Pt substituting for Y (Pt$_{\mathrm{Y}}$) in cubic O$_{3}$Y$_{2}$ [Ia-3] (24d site, 6-fold O coordination, mean distance 2.28 Å) was studied in DD-RSH-CAM (remark: spin-orbit coupling matters here, and is left out; less sure for a partly filled d or f shell; the host's gap may be too wide), where its trap level E$_{t}$ − E$_{v}$ (-/3-) equals 4.95 eV and its trap depth E$_{c}$ − E$_{t}$ (-/3-) equals 2.13 eV.
Within DD-RSH-CAM, the Na interstitial (Na$_{\mathrm{i}}$) in YAG (Al$_{5}$O$_{12}$Y$_{3}$) (remark: a lower state may be missing; the carriers may be the host's own; the host's gap may be too wide; this method missed its lab check) is found to have a trap level E$_{t}$ − E$_{v}$ (+/0) of 7.27 eV and a donor ionization energy (+/0) of 0.82 eV.
The Au interstitial (Au$_{\mathrm{i}}$) in α-Al$_{2}$O$_{3}$ (overall spin moment 1 μB when the defect charge is +2, 0 μB when it is +1) was studied in HISS (remark: the same atoms are lower as another defect; it has rearranged away from the named sites; this method missed its lab check), where its trap level E$_{t}$ − E$_{v}$ (2+/+) equals 3.53 eV and its trap depth E$_{c}$ − E$_{t}$ (2+/+) equals 5.92 eV.
Within HSE06, N substituting for O (N$_{\mathrm{O}}$) in wurtzite BeO [P6$_{3}$mc] (remark: the carriers may be the host's own; a charge may not be stable; the host's gap may be too narrow; not checked against measurements) is found to have a trap level E$_{t}$ − E$_{v}$ (3+/2+) of 0.46 eV and a trap depth E$_{c}$ − E$_{t}$ (3+/2+) of 9.10 eV.
Within r2SCAN+rVV10 with HSE06 band edges, the Ti interstitial (Ti$_{\mathrm{i}}$) in 2H-S$_{2}$W (remark: a lower state may be missing; less sure for a partly filled d or f shell) is found to have a trap level E$_{t}$ − E$_{v}$ (2+/+) of 0.89 eV, a trap depth E$_{c}$ − E$_{t}$ (2+/+) of 0.69 eV, a trap level E$_{t}$ − E$_{v}$ (+/0) of 1.56 eV and a donor ionization energy (+/0) of 0.02 eV.
S substituting for C (S$_{\mathrm{C}}$) in 4H-CSi (most stable geometry for each charge state) was studied in r2SCAN (remark: not checked against measurements), where its trap level E$_{t}$ − E$_{v}$ (+/0) equals 2.30 eV, its dε(+1/0)/dP, referenced to the VBM equals 5 meV/GPa and its pressure coefficient of E$_{C}$ − ε(+1/0) equals -3 meV/GPa. In experiments on CSi (4H, P63mc), the defect level below the conduction band is 410 meV, or 0.41 eV (for S, donor, deeper level, assigned to cubic site, Hall effect).
A vacancy of Ga next to interstitial H in InGaZnO4 [P2/m] (with its cations ordered, net spin 1 μB at charge -1 and 0 μB at charge -2) was studied in HSE06 (remark: one charge is never the lowest (negative U)), where its trap level E$_{t}$ − E$_{v}$ (-/2-) equals 1.29 eV and its trap depth E$_{c}$ − E$_{t}$ (-/2-) equals 1.73 eV.
The Cl–H complex (Cl$_{\mathrm{O}}$–H$_{\mathrm{i}}$) in monoclinic O$_{2}$Zr (most stable geometry for each charge state) was studied in DD-r2SCAN (remark: not checked against measurements), where its trap level E$_{t}$ − E$_{v}$ (2+/0) equals 4.21 eV, its dε(+2/0)/dP, referenced to the VBM equals 11 meV/GPa and its pressure coefficient of E$_{C}$ − ε(+2/0) equals -9 meV/GPa.
Within r2SCAN with HSE06 band edges, the Pt interstitial (Pt$_{\mathrm{i}}$) in anatase O$_{2}$Ti (remark: a lower state may be missing; spin-orbit coupling matters here, and is left out; less sure for a partly filled d or f shell; an unsure finite-size correction; the carriers may be the host's own; a charge may not be stable; the host's gap is unsure) is found to have a trap level E$_{t}$ − E$_{v}$ (5+/4+) of 0.44 eV and a trap depth E$_{c}$ − E$_{t}$ (5+/4+) of 3.19 eV.
N substituting for Se (N$_{\mathrm{Se}}$) in wurtzite CdSe was studied in HSE06 (remark: spin-orbit coupling matters here, and is left out; a charge may not be stable; a lower state may be missing; not checked against measurements), where its trap level E$_{t}$ − E$_{v}$ (2+/0) equals 0.02 eV and its trap depth E$_{c}$ − E$_{t}$ (2+/0) equals 1.56 eV.
Within DD-r2SCAN, Cr on Ge's site in diamond-cubic Ge [Fd-3m] (in its lowest form at each charge) (remark: one charge would lose its carrier to a band) is found to have a trap level E$_{t}$ − E$_{v}$ (-/2-) of 0.78 eV, a dε(-1/-2)/dP, referenced to the VBM of 24 meV/GPa and a pressure coefficient of E$_{C}$ − ε(-1/-2) of 24 meV/GPa. Experiment gives Ge (Fd-3m) a defect level above the valence band of 0.12 eV (for Cr, acceptor, second ionization level (E2)).
Within DD-RSH-CAM + a hydrogenic model with r2SCAN's band mass, Br on O's site in rutile SnO2 [P42/mnm] (remark: the host's gap may be too wide; this method missed its lab check) is found to have a trap level E$_{t}$ − E$_{v}$ (+/0) of 4.12 eV and a donor ionization energy (+/0) of 0.03 eV.
the nitrogen-on-oxygen substitutional defect in amorphous indium-gallium-zinc oxide (In:Ga:Zn molar ratio of 4:1:1) (on a threefold-coordinated O site with Ga (1.85, 1.87 Å) and In (2.13 Å) neighbors in the pristine host) was studied in r2SCAN (remark: a learned potential made the glass; not checked against measurements, and a related check on crystals missed; one site in one model), where its trap level E$_{t}$ − E$_{v}$ (+/-) equals 0.52 eV.
The C–F complex (C$_{\mathrm{O}}$–F$_{\mathrm{O}}$) in monoclinic HfO$_{2}$ [P2$_{1}$/c] (most stable geometry for each charge state) was studied in DD-r2SCAN (remark: the pair may not be bound; not checked against measurements), where its trap level E$_{t}$ − E$_{v}$ (4+/2+) equals 2.96 eV, its dε(+4/+2)/dP, referenced to the VBM equals 10 meV/GPa and its pressure coefficient of E$_{C}$ − ε(+4/+2) equals -2 meV/GPa.
F substituting for Sb (F$_{\mathrm{Sb}}$) in InSb was studied in r2SCAN+rVV10 with HSE06 band edges (remark: an unsure finite-size correction; a charge may not be stable; spin-orbit coupling matters here, and is left out; this method missed its lab check), where its trap level E$_{t}$ − E$_{v}$ (2+/0) equals 0.10 eV and its trap depth E$_{c}$ − E$_{t}$ (2+/0) equals 0.26 eV.
V_S in free-standing monolayer 1T-SnS$_{2}$ was studied in r2SCAN+rVV10 + SOC (remark: such values missed their lab check), where its acceptor ionization energy (0/-) equals 2.20 eV, its trap depth E$_{c}$ − E$_{t}$ (0/-) equals -0.24 eV, its (0/-1) charge transition level relative to the vacuum level equals -4.92 eV, its trap level E$_{t}$ − E$_{v}$ (-/2-) equals 2.68 eV, its trap depth E$_{c}$ − E$_{t}$ (-/2-) equals -0.72 eV and its (-1/-2) charge transition level relative to the vacuum level equals -4.44 eV.
a vacancy of W in free-standing monolayer WSe2 (2H) under 2% biaxial tension was studied in r2SCAN+rVV10 + SOC (remark: such values missed their lab check), where its trap level E$_{t}$ − E$_{v}$ (+/0) equals -0.28 eV, its donor ionization energy (+/0) equals 1.45 eV, its (+1/0) charge transition level relative to the vacuum level equals -5.45 eV, its acceptor ionization energy (0/-) equals 0.67 eV, its trap depth E$_{c}$ − E$_{t}$ (0/-) equals 0.50 eV and its (0/-1) charge transition level relative to the vacuum level equals -4.50 eV.
Y_ad on free-standing ML 2H-MoSe$_{2}$ was studied in r2SCAN+rVV10 + SOC (remark: such values missed their lab check), where its trap level E$_{t}$ − E$_{v}$ (2+/+) equals 0.00 eV, its trap depth E$_{c}$ − E$_{t}$ (2+/+) equals 1.46 eV and its (+2/+1) charge transition level relative to the vacuum level equals -5.48 eV.
Within HSE06 + a hydrogenic model with r2SCAN's band mass, the Li interstitial (Li$_{\mathrm{i}}$) in zinc blende GeSi (remark: a lower state may be missing; this method missed its lab check) is found to have a trap level E$_{t}$ − E$_{v}$ (+/0) of 1.07 eV and a donor ionization energy (+/0) of 0.02 eV.
Within HSE06, C on O's site in hexagonal La2O3 [P-3m1] (in its lowest form at each charge) (remark: not checked against measurements) is found to have an acceptor ionization energy (0/-) of 3.01 eV, a dε(0/-1)/dP, referenced to the VBM of 7 meV/GPa and a pressure coefficient of E$_{C}$ − ε(0/-1) of -2 meV/GPa.
Within G0W0@r2SCAN + r2SCAN+rVV10 relaxation energies, La substituting for Mo (La$_{\mathrm{Mo}}$) in rhombohedral MoS$_{2}$ (remark: the carriers may be the host's own; less sure for a partly filled d or f shell; not converged with the cell's size; not checked against measurements) is found to have a trap level E$_{t}$ − E$_{v}$ (-/2-) of 0.73 eV.
Within r2SCAN, the Si self-interstitial (Si$_{\mathrm{i}}$) in beta-N$_{4}$Si$_{3}$ [P6$_{3}$/m] (overall spin moment 0 μB when the defect charge is +2, 1 μB when it is +1) (remark: this method missed its lab check) is found to have a trap level E$_{t}$ − E$_{v}$ (2+/+) of 1.57 eV and a trap depth E$_{c}$ − E$_{t}$ (2+/+) of 3.42 eV.
Within HSE06, Mg substituting for Sc (Mg$_{\mathrm{Sc}}$) in Al$_{7}$N$_{8}$Sc [Cm] (ordered alloy) (remark: the host's gap may be too narrow; not checked against measurements) is found to have an acceptor ionization energy (0/-) of 0.85 eV and a trap depth E$_{c}$ − E$_{t}$ (0/-) of 4.52 eV.
Within r2SCAN, substitutional Pd (Pd$_{\mathrm{Si}}$) in Si (overall spin moment 0 μB when the defect charge is 0, 1 μB when it is -1) (remark: the spin is unsure; this method missed its lab check) is found to have an acceptor ionization energy (0/-) of 0.69 eV and a trap depth E$_{c}$ − E$_{t}$ (0/-) of 0.09 eV. Experiment gives Si (Fd-3m) a defect level above the valence band of 0.34 eV (for Pd, acceptor, atomic configuration uncertain, Hall effect or DLTS) and a defect level below the conduction band of 0.23 eV (for Pd, acceptor, substitutional).